Formula & Case & Theory & Remark & Result \\
\hline
Σ = 13 (320)[001] symmetrical tilt grain boundary decorated with carbon in face-centred cubic Cu & with 1.45 solute atoms per square nanometre & RPBE & the same calculation in r2SCAN missed its lab check & E_seg at the most stable site (reference: most stable site in bulk Cu, negative = bound) -0.50 eV \\
rutile-structured TiO2 with 1 magnesium substituted for titanium and 1 missing oxygen atom per 8 formula units & epitaxial (110) film at a biaxial strain of -2%, most stable of the arrangements tested, Cm phase & r2SCAN+rVV10 & not checked against measurements; for one orientation of the dopants & average Mg bond length 1.957 angstrom; shortest Mg–X bond (X = any bonded atom) 1.928 angstrom; effective number of neighbours coordinating magnesium 4.9; largest deviation of Mg from its ideal lattice site 0.12 angstrom; average Ti bond length 1.911 angstrom; shortest Ti–X bond (X = any bonded atom) 1.730 angstrom \\